Computed values

S_Al substitutional defect at the coincidence interface between NiAl(110) and O-terminated SiO₂(0001) (α-quartz), most energetically favourable site, 1 impurity atom per 1.74 nm², cell matching 15:8, misorientation 30°, strain on SiO₂ 2.9%/0.8% / r2SCAN (remark: an idealized interface, with no sites tried inside the SiO2; the partner has distorted; a lower, rearranged form isn't counted) / r_min(S–Ni) measured from the solute 2.14 Å / r_min(S–Al) measured from the solute 2.26 Å / net atomic charge of the S solute (Bader) -1.01 e / Voronoi cell volume of the S solute 17.6 Å³
S substituting for Al at the coincidence interface of NiAl(110) with Ta-terminated WC-type TaN(0001), most energetically favourable site, 1 impurity atom per 1.51 nm², cell matching 13:20, misorientation 16.1°, strain on TaN 1.5%/-0.6% / r2SCAN (remark: an idealized interface, with no sites tried inside the TaN) / r_min(S–Ni) measured from the solute 2.17 Å / r_min(S–Ta) measured from the solute 2.50 Å / r_min(S–Al) measured from the solute 2.73 Å / net atomic charge of the S solute (Bader) -0.98 e / Voronoi cell volume of the S solute 10.5 Å³
sulfur atom replacing aluminum at the Σ3 [11̄0](112) symmetric tilt grain boundary in NiAl of CsCl type, solute at its minimum-energy site, area per solute 0.80 nm² / r2SCAN / r_min(S–Ni) measured from the solute 2.22 Å / r_min(S–Al) measured from the solute 2.60 Å / net atomic charge of the S solute (Bader) -0.96 e / Voronoi cell volume of the S solute 11.7 Å³
S substituting for Ni at the metastable form of the coincidence interface of Si-terminated NiSi2(111) with N-terminated TiN(111), most energetically favourable site, 1 impurity atom per 0.88 nm², cell matching 7:12, misorientation 10.9°, strain on TiN -2.8%/-2.8% / r2SCAN (remark: an idealized interface, with no sites tried inside the TiN; the clean interface may be only metastable) / r_min(S–Ni) measured from the solute 2.19 Å / r_min(S–Si) measured from the solute 2.22 Å / r_min(S–N) measured from the solute 2.59 Å / net atomic charge of the S solute (Bader) -1.16 e / Voronoi cell volume of the S solute 14.4 Å³
S substituting for Ni at the coincidence interface of NiAl(110) with two sheets of graphene, most stable site, one solute atom per 1.04 nm², matched at 9:20 surface cells, rotated by 30°, graphene strained by 0.8% and -1.2% / r2SCAN+rVV10 (remark: an idealized interface, with no sites tried inside the graphene) / r_min(S–Ni) measured from the solute 2.21 Å / r_min(S–Al) measured from the solute 2.33 Å / r_min(S–C) measured from the solute 2.91 Å / net atomic charge of the S solute (Bader) -1.38 e / Voronoi cell volume of the S solute 19.3 Å³